First-principles data

Task: estimate the r²SCAN+D3(BJ) result for ZrPbS3Se (Cmc21).
Answer: hole mass (harmonic mean over directions) 0.536 m_e and highest zone-centre vibration of the computed cell 530.1 cm⁻¹

Q: What does r2SCAN give for RbNaSe (P4/nmm)?
A: The hole mass (harmonic mean over directions) is 1.252 m_e.

Q: What does vdW-DF3-opt2 give for ordered Cs0.5Rb0.5ZnP (P-3m1)?
A: The hole mass (harmonic mean over directions) is 0.169 m_e.

Task: estimate the LAK result for CsAlH2 (Cmcm).
Answer: hole mass (harmonic mean over directions) 0.332 m_e

Q: What does PBEsol give for KLi6AsO6 (R-3m)?
A: The hole mass (harmonic mean over directions) is 1.689 m_e, the shear modulus (Hill average) is 58.55 GPa, the Young's modulus (Hill average) is 146.7 GPa, the elastic constant C11 is 173.4 GPa and the elastic constant C12 is 68.68 GPa.

Task: estimate the vdW-DF2 result for ordered Na0.5Li0.5SrCl3 (R3).
Answer: hole mass (harmonic mean over directions) 1.662 m_e

Task: estimate the r2SCAN result for ordered Rb0.5Na0.5Mg0.25Zn0.75P (Fmm2) (remark: doubtful).
Answer: hole mass (harmonic mean over directions) 0.546 m_e

Q: What does r2SCAN give for Pb2Sn2CdTe5 (P3m1)?
A: The hole mass (harmonic mean over directions) is 0.555 m_e.